Simulation summary

bare Ru(0001), reaction [C6H15O3Si]* + Ru(EtCp)2 → EtCp* + [C6H15O3Si]Ru(EtCp)* (Ru(EtCp)2 = bis(ethylcyclopentadienyl)ruthenium) at a full inhibitor layer of trimethoxy(propyl)silane (bound by Si(nPr)(OMe)3 → SiC6H15O3* + ½ H2; 1.9 per nm²), 1.57 nm² cell, gas at 10 Pa / transition-state theory on r2SCAN+rVV10 (remark: not checked against measurements; a higher saddle may lie on the way; with estimated vibrations) / log10 of the prefactor of the reaction from the adsorbed state in s⁻¹ (250 °C) 12.8 / log10 of the rate constant of the reaction from the adsorbed state in s⁻¹ (250 °C) -21.7
a-SiO<sub>2</sub> with an OH site density of 4.1 sites/nm², reaction [C6H4N3]* + MoO2Cl2 → Cl* + [C6H4N3]MoO2Cl at a full inhibitor layer of benzotriazole (bound by benzotriazole + OH* → C6H4N3* + H2O; 2.1 per nm²), less one molecule per cell,, supercell area 1.45 nm², p<sub>gas</sub> = 10 Pa / transition-state theory on r2SCAN+rVV10 (remark: not checked against measurements; an unconfirmed saddle; one patch of a glass that a learned potential made; the reference layer relaxed to a lower form; the slab has a lower form; with estimated vibrations) / log10 of the prefactor of the reaction from the adsorbed state in s⁻¹ (400 °C) 13.2 / log10 of the rate constant of the reaction from the adsorbed state in s⁻¹ (400 °C) 1.2